First-principles data

Within HSE06, Zn-site Hf in ilmenite-type ZnTiO3 in R-3 (12.5% Hf substitution) is found to have a calculated width of the largest electronic gap close to EF of 3.713 eV, a calculated gap between the highest occupied and lowest unoccupied levels of 0.366 eV, a total spin moment per cell of 1.996 μ_B and a largest local spin magnetic moment μ_spin of 0.378 μ_B. As measured, undoped ZnTiO3 (R-3) has a band gap of 3.06 eV.
Sc4SbS4 in C2/m was studied in r²SCAN, where its heat of formation equals -1.94 eV atom⁻¹.
Al-site Zr in WAl12 in Im-3 (sublattice concentration 1/24) was studied in rev-vdW-DF2, where its density of states N(E) averaged over approximately EF ± 0.4 eV equals 0.383 states/eV per atom.
Within r²SCAN, an Y2SiSe(110) slab in I41/amd (8.1 Å thick film) (remark: doubtful) is found to have a density of states N(E) averaged over approximately EF ± 0.2 eV of 0.341 states/eV per atom.
Sn-site Na in Sr2SnO4 in P42/ncm (sublattice concentration 1/4) was studied in r²SCAN, where its lattice parameter along the a axis equals 5.831 Å, its unit-cell parameter c equals 12.54 Å, its average bond length at the dopant site (6 nearest neighbors) equals 2.212 Å and its change in average atomic volume equals 2.321 %.
W-site Sb in Ba3W2O9 in R-3c (sublattice concentration 1/4) was studied in GGA-PBEsol, where its calculated width of the largest electronic gap close to EF equals 3.460 eV and its calculated gap between the highest occupied and lowest unoccupied levels equals 0.000 eV.
Nb-site Sn in L12 NbRh3 (25% Sn substitution) was studied in r²SCAN, where its density of states N(E) averaged over approximately EF ± 0.4 eV equals 0.658 states/eV per atom.
V substituting for Hf in a sheet of HfTaS2Se2 (1 in 6) was studied in LDA (remark: doubtful: the moment doesn't fit the electron count, so bands are partly filled on this k-mesh), where its total spin moment per cell equals 1.614 μ_B and its largest local spin magnetic moment μ_spin equals 1.453 μ_B.
an In2BiTe(001) slab in Cmcm (9.2 Å thick film) was studied in r²SCAN, where its E_surf equals 0.27 J m-2.
Within BEEF-vdW, Sn5CdTe3Se3 in P1 (remark: doubtful: it includes the strain energy of another functional's geometry) is found to have a ΔH_mix relative to Sn5CdSe6 (C2/m) and Sn5CdTe6 (C2/m) of -0.911 meV atom⁻¹.
Within MACE-MPA-0 (machine-learned potential), the (111) surface of Cr2Pt6B in Fm-3m (18.4 Å film) is found to have an E_surf of 1.42 J m-2.
Within HSE06, a Pt6Cu5As(001) slab in Immm (17.6 Å thick film) is found to have a calculated bandgap energy of 0.00 eV.